Calculated properties

| crystal | system | functional | remark | energy relative to the wurtzite film [meV per formula unit] |
|---|---|---|---|---|
| h-BN-like AlN with 8.33% Gd substitution on the cation sublattice, layers constrained to be planar | Al₄₄Gd₄N₄₈ SQS supercell, one configuration, coherent with wurtzite (0001) at -2% biaxial strain | r²SCAN+rVV10 | not checked against measurements | 581.8 |
| h-BN-like Al₀.₇₅Sc₀.₂₅N with 16.7% La substitution on the cation sublattice, layers constrained to be planar | Al₂₈Sc₁₂La₈N₄₈ SQS supercell, one configuration, coherent with wurtzite (0001) at -1% biaxial strain | DFT (PBEsol) | not checked against measurements | 317.4 |